Calculated properties

## NbLuO4 (P4/nbm)
MACE-MPA-0+D3(BJ) (machine-learned potential) results
remark: doubtful: the cell is unstable against strain in DFT
C11: 259.0 GPa
C12: 87.87 GPa
C13: 107.8 GPa
C33: 370.2 GPa
C44: -164.5 GPa

## In2ZrY (Fm-3m)
SevenNet-l3i5 (machine-learned potential) results
remark: doubtful: the cell is unstable against strain in DFT
C11: 76.93 GPa
C12: 79.83 GPa
C44: 31.56 GPa

## SnPdF6 (R-3m)
PET-MAD-S 1.6 (machine-learned potential) results
remark: doubtful: the cell is unstable against strain in DFT
C11: 50.99 GPa
C12: 77.85 GPa
C13: 55.58 GPa
C33: 160.4 GPa
C44: 24.07 GPa

## PbHgS2 (P-4m2)
PBEsol results
remark: doubtful: the cell is unstable against strain in DFT
C11: 60.64 GPa
C12: 35.06 GPa
C13: 44.95 GPa
C33: 58.03 GPa
C44: -36.44 GPa